Computed values

Within PET-MAD-S 1.6 (machine-learned potential), Sc$_3$Al$_2$N$_5$ (space group C2/m) is found to have a modulus of rigidity (Hill average) of 169.4 GPa, an isotropic Young's modulus in the Voigt–Reuss–Hill (VRH) scheme of 401.3 GPa, a maximum zone-centre phonon frequency ω$_{max}$ of the modelled cell of 709.3 cm⁻¹, an isotropic Poisson ratio (VRH) of 0.184, a longitudinal acoustic velocity (polycrystalline average) of 10.15 km/s and a v$_t$ (polycrystal) of 6.315 km/s.